Crystal  System  Method  Remark  Result
elementary step RhCl(PF3)2* → RhCl(PF3)* + PF3* on Rh(111) at an Cl precoverage of 2.5 nm⁻²  1.57 nm² surface supercell  harmonic transition-state theory on rev-vdW-DF2  this method missed its lab check on clean surfaces' barriers; it may split as it lands; no saddle, as the path falls straight to the products; may be too fast, as any rise to the separated fragments isn't counted  base-10 logarithm of the forward reaction rate constant in s⁻¹ at 200 °C 12.3; base-10 logarithm of the forward reaction rate constant in s⁻¹ at 300 °C 12.3; base-10 logarithm of the forward reaction rate constant in s⁻¹ at 400 °C 12.3
the reaction AlHBr2* → AlHBr* + Br* on Mo(110)  -  harmonic transition-state theory on rev-vdW-DF2  this method missed its lab check on barriers; the saddle is mainly another motion than the bond's breaking  base-10 logarithm of the forward reaction rate constant in s⁻¹ at 200 °C 12.0; base-10 logarithm of the forward reaction rate constant in s⁻¹ at 300 °C 12.1; base-10 logarithm of the forward reaction rate constant in s⁻¹ at 400 °C 12.1; log10 of the reaction probability per gas-surface collision at 300 °C 0.0
reaction RuO(PhEt)* → Ru(PhEt)* + O* on Ru(10-15)  PhEt: ethylbenzene  harmonic transition-state theory on rev-vdW-DF2  this method missed its lab check on barriers; the barrier may be too low, as DFT didn't follow the whole path  base-10 logarithm of the forward reaction rate constant in s⁻¹ at 200 °C 10.6; base-10 logarithm of the forward reaction rate constant in s⁻¹ at 300 °C 11.0; base-10 logarithm of the forward reaction rate constant in s⁻¹ at 400 °C 11.3; log10 of the backward rate constant in site⁻¹ s⁻¹ at 300 °C and unit coverages 5.6
C–H bond cleavage in adsorbed cyclopentadienyl to give cyclo[CCHCHCHCH]* + H* on Al/Co-terminated CoAl(110)  -  harmonic transition-state theory on rev-vdW-DF2  this method missed its lab check on barriers  base-10 logarithm of the forward reaction rate constant in s⁻¹ at 200 °C 6.6; base-10 logarithm of the forward reaction rate constant in s⁻¹ at 300 °C 7.9; base-10 logarithm of the forward reaction rate constant in s⁻¹ at 400 °C 8.8; log10 of the backward rate constant in site⁻¹ s⁻¹ at 300 °C and unit coverages 8.0
reaction Mo((CH3)3CN)2(N(CH3)2)2* → Mo((CH3)3CN)2(N(CH3)2)* + N(CH3)2* on Si-terminated Mo3Si(110)  -  harmonic transition-state theory on r²SCAN+rVV10//rev-vdW-DF2  the same calculation in rev-vdW-DF2 missed its lab check on barriers; the barrier may be far too high, as the path may not begin at the reactant's lowest pose  base-10 logarithm of the forward reaction rate constant in s⁻¹ at 200 °C 4.2; base-10 logarithm of the forward reaction rate constant in s⁻¹ at 300 °C 5.8; base-10 logarithm of the forward reaction rate constant in s⁻¹ at 400 °C 6.9; log10 of the backward rate constant in site⁻¹ s⁻¹ at 300 °C and unit coverages -2.9; log10 of the reaction probability per gas-surface collision at 300 °C 0.0
decomposition of surface-bound Ti(CH3)2 to surface-bound Ti(CH3) and CH3 on silicon-terminated C54-TiSi2(111)  -  harmonic transition-state theory on r²SCAN+rVV10//rev-vdW-DF2  the same calculation in rev-vdW-DF2 missed its lab check on barriers; the saddle is mainly another motion than the bond's breaking  base-10 logarithm of the forward reaction rate constant in s⁻¹ at 200 °C 7.5; base-10 logarithm of the forward reaction rate constant in s⁻¹ at 300 °C 8.5; base-10 logarithm of the forward reaction rate constant in s⁻¹ at 400 °C 9.2; log10 of the backward rate constant in site⁻¹ s⁻¹ at 300 °C and unit coverages 4.4
the reaction cyclo[CCH(O)CH2CH2CCHCH2CH]* → CCHCH2CHCCH2CH2CHO* on Ir(111)  -  harmonic transition-state theory on RPBE//rev-vdW-DF2  -  base-10 logarithm of the forward reaction rate constant in s⁻¹ at 200 °C 4.9; base-10 logarithm of the forward reaction rate constant in s⁻¹ at 300 °C 6.5; base-10 logarithm of the forward reaction rate constant in s⁻¹ at 400 °C 7.6; log10(k_rev/s⁻¹) at 300 °C 5.3
AlH(CH3)F* → AlH(CH3)* + F* step on the Al-terminated γ-TiAl(110) slab  -  harmonic transition-state theory on r²SCAN+rVV10//rev-vdW-DF2  the same calculation in rev-vdW-DF2 missed its lab check on barriers; the slab's lower magnetic state isn't used  base-10 logarithm of the forward reaction rate constant in s⁻¹ at 200 °C 6.7; base-10 logarithm of the forward reaction rate constant in s⁻¹ at 300 °C 7.8; base-10 logarithm of the forward reaction rate constant in s⁻¹ at 400 °C 8.5; log10 of the backward rate constant in site⁻¹ s⁻¹ at 300 °C and unit coverages 11.4; log10 of the reaction probability per gas-surface collision at 300 °C 0.0
loss of one H atom from adsorbed CH3CH2CH2 to the Cu(111) surface, leaving CH3CHCH2* and H*  -  harmonic transition-state theory on r²SCAN+rVV10//rev-vdW-DF2  the same calculation in rev-vdW-DF2 missed its lab check on barriers  base-10 logarithm of the forward reaction rate constant in s⁻¹ at 200 °C 7.8; base-10 logarithm of the forward reaction rate constant in s⁻¹ at 300 °C 8.6; base-10 logarithm of the forward reaction rate constant in s⁻¹ at 400 °C 9.2; log10 of the backward rate constant in site⁻¹ s⁻¹ at 300 °C and unit coverages 7.2
reaction SiH2I2* → SiHI2* + H* on Si-terminated ZrSi2(021) (axes c < a < b)  -  harmonic transition-state theory on RPBE//rev-vdW-DF2  no saddle, as the path falls straight to the products; further bonds break past the saddle; the reactant is unbound in this method, so this means little  base-10 logarithm of the forward reaction rate constant in s⁻¹ at 200 °C 12.2; base-10 logarithm of the forward reaction rate constant in s⁻¹ at 300 °C 12.2; base-10 logarithm of the forward reaction rate constant in s⁻¹ at 400 °C 12.2